Computed values

compound	symmetry	case	theory	remark	result
otherwise H-passivated (110) surface of Si	-	band of the Ge-H stretch of GeH3 bonded to Si (mixed with the Si-H stretch of SiH bonded to three Si; one mode per cell) at the reacting site before the step GeH3* → GeH* + H2(g) (at two bonded surface atoms (Si-GeH3 and Si-H)), 1.3 nm² cell	r2SCAN+rVV10	-	average interatomic distance in the bonds that stretch 1.524 Å; Cartesian interatomic force constant along the bond 16.2 eV/Å²; contrib. of named motion to band 55 %
beta-PdH	-	r2SCAN structure	DFT-PBEsol	the lattice has imaginary phonons at 295 K in one or more functionals	product of bulk resistivity and electron mean free path, ρ₀λ, for constant mean free path 8.87 ×10⁻¹⁶ Ω m²
amorphous In-Ga-Zn oxide (In:Ga:Zn = 5:1:6)	-	O atom (bonded to 1 In, 1 Ga and 1 Zn; 2.86 Å from the defect) at an O vacancy holding one H (charge +1; as H on metal; the missing O was bonded to 1 In, 1 Ga and 1 Zn; nearest metals Ga at 1.8 Å, Zn at 2.0 Å, In at 2.5 Å, Zn at 3.3 Å and In at 3.8 Å)	LAK on r2SCAN geometries	such values missed their lab check; a learned potential made the glass	oxygen-17 quadrupolar coupling C_Q -4.10 MHz
out-diffusion of hydrogen at the stepped (321) surface of molybdenum	-	1.8 H atoms/nm², from its most stable site up to 2.15 Å deep to that on the surface	rev-vdW-DF2	-	overall activation barrier E$_a$ (not ZPE-corrected) 0.11 eV; zero-point vibrational energy (ZPVE) correction to the barrier height -0.05 eV; ν$_0$(300 °C) 1.1e+13 s⁻¹
amorphous In-Ga-Zn oxide (In:Ga:Zn = 4:2:3)	-	In atom (neighbours O at 2.10, 2.12, 2.19, 2.22 and 2.26 Å; H at 2.01 Å; nearest metal Zn at 3.03 Å; 2.01 Å from the defect) at interstitial H (charge 0; as H on metal; nearest metals In at 2.0 Å, In at 2.2 Å, Ga at 2.3 Å, In at 2.5 Å and In at 3.3 Å)	LAK on r2SCAN geometries	a learned potential made the glass; the isotropic part lacks core polarization; this form is never the stable one in HSE06	isotropic part of the ¹¹⁵In hyperfine tensor -43.0 MHz; weakest principal hyperfine coupling to the indium-115 nucleus 11.8 MHz; ¹¹⁵In HFCC (intermediate-magnitude principal component) -69.7 MHz; A$_{max}$(¹¹⁵In) (hyperfine principal value of largest magnitude) -71.1 MHz
intermetallic YZn$_5$	P6/mmm, hexagonal	r2SCAN structure	HSE06 + Boltzmann transport with a constant relaxation time	the same calculation in r2SCAN missed its lab check on Hall coefficients for a constant mean free path	low-field ordinary Hall constant at 295 K for a field applied along the a direction (positive if hole-like) 2.04 ×10⁻¹⁰ m³/C; low-field ordinary Hall coefficient R$_H$ at 295 K for B ∥ c 3.36 ×10⁻¹⁰ m³/C; orientationally averaged weak-field ordinary Hall coefficient at 295 K 2.48 ×10⁻¹⁰ m³/C
clean W(110)	-	(cyclopentadienyl)tris(dimethylamido)hafnium adsorbed on a full inhibitor layer of ethanethiol (bound by EtSH → C2H5S* + ½ H2; 6.1 per nm²), less one molecule per cell,, 1.48 nm² cell	rev-vdW-DF2//r2SCAN+rVV10	not checked against measurements	E$_{ads}$ of the molecule (negative = bound) -0.34 eV
gaseous CoF2Cl	-	name: chlorodifluorocobalt	ωB97M-V//ωB97X-D3(BJ)	-	Co 3d contribution to the orbital occupied by the extra electron at the optimized anion geometry 86 %; Cl 3p contribution to the orbital occupied by the extra electron at the optimized anion geometry 9 %; F 2p contribution to the orbital occupied by the extra electron at the optimized anion geometry 5 %; RMS orbital radius of the additional electron in the relaxed negative ion 1.1 Å
2L α-In$_2$Se$_3$ (AcBbA/BcCaB, tetrahedral sides inward)	-	under a vertical pressure of 1 GPa, sites lettered from the bottom, anions in capitals	HSE06 on r2SCAN+rVV10 geometries	not checked against measurements; a layer's own planes slip at some shifts, so it may keep its form only by symmetry	valence band maximum at 0.30 of the way from Γ to M relative to the upper vacuum level -6.974 eV; VBM weight on layer 1 from the bottom 40 %; VBM weight on layer 2 from the bottom 60 %; CBM at Γ vs. vacuum (top surface) -5.691 eV; CBM weight on layer 1 from the bottom 48 %; CBM weight on layer 2 from the bottom 52 %
a-SiO$_2$ slab with 4.1 surface OH per nm²	-	MoCl5 adsorbed on a full inhibitor layer of bis(dimethylamino)dimethylsilane (bound by SiMe2(NMe2)2 + H* → SiC4H12N* + C2H7N; 2.1 per nm²), less one molecule per cell,, 1.45 nm² cell	r2SCAN+rVV10	a better pose may have been missed; one patch of a glass that a learned potential made; the reference layer relaxed to a lower form; the slab has a lower form	closest Mo···N contact, Mo of the molecule to N of an inhibitor 2.46 Å; height of the precursor's Mo relative to the undisturbed layer's topmost non-H atom 1.6 Å; Bader charge of the adsorbate -0.17 e
intermetallic Al$_2$Ti	Cmmm, orthorhombic	O$_{i}$ defect, with the a axis shorter than b	LAK + defect scattering theory	not checked against measurements	direction-averaged residual resistivity per atomic percent in the dilute limit 18.3 μΩ cm per at.%
gas-phase reaction MoCl5 + HF → MoFCl4 + HCl	-	-	CCSD(T)//PBE0-D3(BJ)	not checked against measurements	ΔH(298 K) of reaction -1.7 kJ mol⁻¹
amorphous multicomponent oxide with In, Ga and Zn cations in a mole ratio of 1:3:2	-	O atom (bonded to 1 In and 3 Zn; 2.85 Å from the defect) at an O vacancy (charge +2; the missing O was bonded to 1 In, 1 Ga and 1 Zn; nearest metals In at 2.4 Å, Zn at 2.4 Å, Ga at 3.2 Å, Ga at 3.3 Å and In at 3.4 Å)	LAK on r2SCAN geometries	such values missed their lab check; a learned potential made the glass; includes a lasting rearrangement of the glass; the sign means little, as η is near 1	oxygen-17 quadrupolar coupling C_Q 1.60 MHz
the reaction AlH(CH3)2* → AlH(CH3)* + CH3* on Al-terminated θ-CuAl2(001) precovered with 2.2 acac per nm²	-	1.83 nm² cell, acac: acetylacetonate	harmonic transition-state theory on optB88-vdW//rev-vdW-DF2	the same calculation in rev-vdW-DF2 missed its lab check on clean surfaces' barriers; the surface itself rearranges; the layer rearranges into a higher form than its reference, and a lower one may exist; the layer has a lower arrangement that the search missed; counts from the reactant's rearranged layer	log10 of the reverse rate coefficient in s⁻¹ per surface site at 300 °C, for unit coverages of the reacting species 7.9
4H-SiC	-	O$_{C}$–F$_{i}$, 4H polytype, charge 0, spin 1/2, on the quasi-cubic site of C, about Cs symmetry, nucleus: Si with 4 C at 1.87 to 1.89 Å, 2.73 Å from the atom with the most spin, mean of 2 alike	DD-PBE0 on HSE06 geometries	the isotropic part lacks core polarization	²⁹Si Fermi contact term -8.02 MHz; ²⁹Si dipolar hyperfine coupling T (A∥ = a$_{iso}$ + 2T) -1.82 MHz
gaseous hmds⁺	-	singlet, rearranged, cation of: bis(trimethylsilyl)aminyl radical	ωB97X-D3(BJ)	-	shortest C–H interatomic distance 1.098 Å; shortest Si–C interatomic distance 1.833 Å; shortest Si–N interatomic distance 1.644 Å
SiMe4 adsorbed on bare Ir(111)	-	coverage 0.98 per nm², intact	r2SCAN+rVV10	-	q$_{ads}$ (Bader, net) 0.02 e; change in surface work function due to the adsorbate -0.53 eV
amorphous gallium zinc oxide (Ga:Zn = 1:1 in atomic ratio) with interstitial hydrogen	-	162-atom sample no. 6, Fermi level at the conduction band minimum, against ½H2	HSE06 (relaxed in HSE06)	a learned potential made the glass; the activation energy is too high, to judge by measurements	combined formation (lowest) and long-range migration energy, E$_f$ + E$_b$, in the +1 charge state 0.94 eV
adsorbed O atom on the bare (10-10) surface of ruthenium	-	coverage 1.09 per nm²	RPBE	the same calculation in r2SCAN+rVV10 missed its lab check	binding energy to the surface (negative if bound) -5.32 eV; adsorption energy E$_{ads}$, with ½ E(O$_2$) as the adsorbate reference -2.42 eV
alpha-Al2O3	R-3c	C on Al's site next to interstitial H, charge 0, atom: C with 1 H at 1.04 Å and 3 O at 1.45 Å, part of the defect	r2SCAN ΔSCF	such values missed their lab check	initial-state component of the C 1s XPS chemical shift, referenced to carbon substituting for aluminum in the +1 charge state -2.99 eV
P_Se in free-standing monolayer 1T-HfSe$_2$	-	-	rev-vdW-DF2	-	favoured charge state q for E$_F$ in the middle of the gap -1 e
nickel silicide (NiSi)	Pnma, orthorhombic	Mg impurity, rich limits set by the pure elements or spontaneous vacancies, ignoring other compounds	DFT-r2SCAN	this method missed its lab check; this route is in doubt	Ni-rich equilibrium activation enthalpy of diffusion via V_Si, with its most stable site as the zero of energy 2.16 eV; Q (V_Si mechanism, equilibrium, Si-rich, from the most stable site) 3.11 eV
two-atom system of uncharged In and Pb in free space	-	lowest electronic state found, head-on collision, by centre-of-mass energy	scalar-relativistic LDA	not checked against measurements	distance of closest approach at 300 eV 1.030 Å; distance of closest approach at 1000 eV 0.771 Å; distance of closest approach at 3000 eV 0.567 Å
SiClN(C(CH$_3$)(NCH$_3$))(CH$_3$)* → SiN(C(CH$_3$)(NCH$_3$))(CH$_3$)* + Cl* on the Co/Si-terminated CoSi(100) surface	-	-	harmonic transition-state theory on rev-vdW-DF2	this method missed its lab check on barriers	log₁₀ of the forward rate constant k$_f$ (s⁻¹) at 200 °C 10.5; log₁₀ of the forward rate constant k$_f$ (s⁻¹) at 300 °C 11.0; log₁₀ of the forward rate constant k$_f$ (s⁻¹) at 400 °C 11.3; log10 of the reverse rate coefficient in s⁻¹ per surface site at 300 °C, for unit coverages of the reacting species 12.7
amorphous multicomponent oxide with In, Ga and Zn cations in a mole ratio of 1:2:1	-	O atom (bonded to 1 In and 2 Ga at 1.81 to 2.20 Å), defect-free, quenched sample 4	r2SCAN with semicore states	such values missed their lab check; a learned potential made the glass	oxygen-17 quadrupolar coupling C_Q -3.82 MHz
Si substituting for Ru at the metastable form of the coincidence interface of RuAl(110) with O-terminated α-quartz SiO2(0001)	-	one solute atom per 1.26 nm², matched at 10:6 surface cells, rotated by 0°, SiO2 strained by 1.1% and -1%	RPBE	the same calculation in r2SCAN missed its lab check; an idealized interface, with no sites tried inside the SiO2; the partner has distorted; the clean interface may be only metastable; the host has moments that may be an artifact; the interface was relaxed in a higher electronic state; the conductor would break within itself first; the fracture surfaces are metastable; the bare oxygen-rich face may have a lower form	change in ideal work of separation per segregant atom, Rice-Wang thermodynamic model, segregant on the RuAl fracture surface (negative if embrittling) 0.21 eV
Cu	Fm-3m	Al-Ru pair (Al on Cu's site and Ru on Cu's site), 108-site supercell, 4.41 Å apart, on lattice sites 4.37 Å apart, sharing 2 host neighbours	DFT-r2SCAN	-	shortest Ru-Cu interatomic distance 2.55 Å; offset Δr(Ru) from the lattice site 0.01 Å
a-HfO$_2$ slab with 6.7 surface OH per nm²	-	reaction O-H* + HfCpCl3 → O-Hf(C5H5)Cl2* + HCl (HfCpCl3 = trichloro(cyclopentadienyl)hafnium) at a full inhibitor layer of bis(dimethylamino)dimethylsilane (bound by SiMe2(NMe2)2 + H* → SiC4H12N* + C2H7N; 1.7 per nm²), 1.19 nm² cell, gas at 10 Pa	transition-state theory on rev-vdW-DF2//r2SCAN+rVV10	not checked against measurements; from a constrained structure, not a true saddle; one patch of a glass that a learned potential made; with estimated vibrations	activation energy of the reaction from the adsorbed state, from the local Arrhenius slope at 250 °C 0.36 eV; lg(k/s⁻¹) for the reaction starting from the adsorbed state, 250 °C 7.6; log10 of the reaction probability at 250 °C -12.5
vacancy-compensated Yb-doped Pca2₁ ZrO$_2$, Yb on 12.5% of cation sites and vacancies on 3.12% of O sites	-	stress-free, one quasi-random Zr28Yb4O62 cell	r2SCAN+rVV10	-	volume per cation site 34.36 Å^3; average anion off-centring along the polar direction, relative to the fluorite sites 0.221 Å
gas-phase reaction HfI4 + SiH(OSiH3)3 → HfHI3 + SiI(OSiH3)3	-	second reactant: a molecular model of a hydride; surface modeled: silica	transition-state theory with Eckart tunneling on ωB97M-V//ωB97X-D3(BJ)	not checked against measurements; another of the model's groups binds in the highest saddle, which may lie too low	log10 of the fraction of collisions leading to reaction at 100 °C (high-pressure limit) -14.9; log10 of the fraction of collisions leading to reaction at 200 °C (high-pressure limit) -13.1; log10 of the fraction of collisions leading to reaction at 300 °C (high-pressure limit) -12.0; log10 of the fraction of collisions leading to reaction at 400 °C (high-pressure limit) -11.2
bare, unpassivated (110) RuAl	-	N atom (in C6H18N3Sn; bonded to 2 C and Sn, and to Al of the surface) of reacted Sn(NMe2)4 (split into C6H18N3Sn (on Al and Ru) and C2H6N (on Al and Ru)), coverage 1.00 per nm²	RPBE ΔSCF on r2SCAN+rVV10 geometries	its lab check passed, but had no case like this; other products may be lower	N 1s core-level binding energy relative to E$_F$ (calibrated against one experimental peak) 398.01 eV
anatase TiO$_2$	-	Mo$_{i}$ defect	r2SCAN with HSE06 band edges	a lower state may be missing; an unsure finite-size correction; such peaks were too low in GaN	vertical emission energy for radiative hole capture by the +5 state 1.08 eV